First-principles data

compound & symmetry & functional & magnetic moment [μB per atom] \\
\hline
CuAlF₆ & R-3 & r²SCAN+rVV10 & 0.25 \\
Rb₃La₂AuS₄ & R-3m & r²SCANh & 0.00 \\
Lu₂W₃O₁₂ & R-3c & r²SCAN & 0.00 \\
AgCoP₂S₆ & C2 & r²SCAN+rVV10 & 0.00 \\